DFT results

According to r2SCAN meta-GGA, Rh<sub>2</sub>Sn in Pnma has a log moment slope with log volume of 3.09 and a hydrostatic bulk modulus of 197 GPa.